Calculated properties

GaAl4P4N (space group P1) by r2SCAN+D3(BJ) -> mean electronic dielectric constant ε_∞ 7.700, polarization-averaged long-wavelength refractive index 2.775
Cs2SnHgCl6 (space group R-3) by PBEsol -> mean electronic dielectric constant ε_∞ 6.277, polarization-averaged long-wavelength refractive index 2.505
Li2PbGeS4 (space group I-42m) by HLE16 -> mean electronic dielectric constant ε_∞ 5.588, polarization-averaged long-wavelength refractive index 2.364, refractive index difference n_e − n_o 0.009
ZnSiPSb (space group Cc), +0.75% biaxial strain in the (001) plane by PBEsol (remark: doubtful) -> mean electronic dielectric constant ε_∞ 14.40, polarization-averaged long-wavelength refractive index 3.795
Mg4GeTe3S2 (space group Cm), on the lattice of Mg4GeSe3S2 by PBEsol (remark: doubtful) -> mean electronic dielectric constant ε_∞ 18.80, polarization-averaged long-wavelength refractive index 4.336
Zn2Cd2Se2TeS (space group P1) by PBEsol (remark: doubtful) -> mean electronic dielectric constant ε_∞ 7.863, polarization-averaged long-wavelength refractive index 2.804
Sr4SnTe5 (space group I4/mmm) by r2SCAN (remark: doubtful) -> mean electronic dielectric constant ε_∞ 9.030, polarization-averaged long-wavelength refractive index 3.005
BaGaAlS4 (space group P4/nbm) by HLE16 -> mean electronic dielectric constant ε_∞ 3.764, polarization-averaged long-wavelength refractive index 1.940, refractive index difference n_e − n_o 0.136
KNaZr2O6 (space group Cm) by r2SCAN+D3(BJ) -> mean electronic dielectric constant ε_∞ 3.568, polarization-averaged long-wavelength refractive index 1.889
CaPbSO6 (space group P312) by LDA -> mean electronic dielectric constant ε_∞ 4.328, polarization-averaged long-wavelength refractive index 2.080, refractive index difference n_e − n_o -0.390
Zn2AsN3 (space group Cmc2_1) by r2SCAN -> mean electronic dielectric constant ε_∞ 5.756, polarization-averaged long-wavelength refractive index 2.399
Pt2Te2ClF3 (space group P1) by GAM -> mean electronic dielectric constant ε_∞ 6.986, polarization-averaged long-wavelength refractive index 2.643
Cs2KLaI6 (space group Fm-3m) by r2SCAN+D3(BJ) -> mean electronic dielectric constant ε_∞ 3.026, polarization-averaged long-wavelength refractive index 1.740, refractive index difference n_e − n_o 0.000
SrPbF6 (space group R-3) by PBEsol+D3(BJ) -> mean electronic dielectric constant ε_∞ 2.810, polarization-averaged long-wavelength refractive index 1.676, refractive index difference n_e − n_o 0.086
Na2InPS4 (space group I-42m) by r2SCAN -> mean electronic dielectric constant ε_∞ 4.966, polarization-averaged long-wavelength refractive index 2.228, refractive index difference n_e − n_o 0.150
Ga2SiTe (space group I-42d) by PBEsol (remark: doubtful) -> mean electronic dielectric constant ε_∞ 14.55, polarization-averaged long-wavelength refractive index 3.815
ZnInGaTe2Se2 (space group C2) by PBEsol (remark: doubtful) -> mean electronic dielectric constant ε_∞ 9.939, polarization-averaged long-wavelength refractive index 3.153
KBaP (space group F-43m) by r2SCAN -> mean electronic dielectric constant ε_∞ 5.424, polarization-averaged long-wavelength refractive index 2.329, refractive index difference n_e − n_o 0.000
Ca4AsSe2Cl (space group I4/mmm) by PBEsol (remark: doubtful) -> mean electronic dielectric constant ε_∞ 6.287, average lattice thermal conductivity at room temperature 7.069 W/m-K, phonon thermal conductivity κ_ph in the plane normal to c at room temperature 8.271 W/m-K, c-axis lattice thermal conductivity at room temperature 4.665 W/m-K, mean phonon thermal conductivity κ_ph at room temperature, excluding phonon-isotope scattering 7.261 W/m-K, polarization-averaged long-wavelength refractive index 2.507
MgIn2Se4 (space group I-42m) by GAM (remark: doubtful) -> mean electronic dielectric constant ε_∞ 6.486, polarization-averaged long-wavelength refractive index 2.547
Na2PbHgCl6 (space group R3), -1.5% uniaxial strain along [1-100] by SOGGA -> mean electronic dielectric constant ε_∞ 3.872, polarization-averaged long-wavelength refractive index 1.968
CuAlSeS (space group Cc) by PBEsol -> mean electronic dielectric constant ε_∞ 7.594, polarization-averaged long-wavelength refractive index 2.756
CsBe4P3 (space group P4/mmm), +2% uniaxial strain along [100], other dimensions held by r2SCAN (remark: doubtful) -> mean electronic dielectric constant ε_∞ 7.321, polarization-averaged long-wavelength refractive index 2.706
BaSrPb4Te6 (space group C2/m), -2.4% uniaxial strain along [010] by PBEsol (remark: doubtful) -> mean electronic dielectric constant ε_∞ 15.94, polarization-averaged long-wavelength refractive index 3.992
Au4Se4Br3Cl (space group P1) by r2SCAN (remark: doubtful) -> mean electronic dielectric constant ε_∞ 7.995, polarization-averaged long-wavelength refractive index 2.828
BaCaPt2O6 (space group Amm2) by PBEsol (remark: doubtful) -> mean electronic dielectric constant ε_∞ 8.119, polarization-averaged long-wavelength refractive index 2.849
CsKGeCl6 (space group F-43m) by r2SCAN+D3(BJ)-ATM -> mean electronic dielectric constant ε_∞ 2.853, polarization-averaged long-wavelength refractive index 1.689, refractive index difference n_e − n_o 0.000
Lu3ScSe3O4 (space group Amm2) by r2SCAN (remark: doubtful: the k-mesh, or the interpolation on it, may be too coarse) -> mean electronic dielectric constant ε_∞ 16.38
GaAl4Sb5 (space group I-4m2) by PBEsol (remark: doubtful) -> mean electronic dielectric constant ε_∞ 13.67, polarization-averaged long-wavelength refractive index 3.697
CsRb5Cl2Br4 (space group C2/m) by PBEsol -> mean electronic dielectric constant ε_∞ 2.548, polarization-averaged long-wavelength refractive index 1.596
In2GaAl2N5 (space group R3m), +2% uniaxial strain along [1-100] by r2SCAN (remark: doubtful) -> mean electronic dielectric constant ε_∞ 5.783, polarization-averaged long-wavelength refractive index 2.405
Hf2GeTiO8 (space group Cmm2), on the lattice of Hf2ZrTiO8 by r2SCAN -> mean electronic dielectric constant ε_∞ 4.968, polarization-averaged long-wavelength refractive index 2.229